Computed values

- orthorhombic silver copper antimonide Ag$_{2}$CuSb (Pmn2$_{1}$): DFT (PBEsol) volume 17.3 Å³ per atom
- monoclinic gallium aluminum indium oxide GaAl$_{2}$InO$_{6}$ (Pm): MACE-MPA-0 (machine-learned potential) volume 10.5 Å³ per atom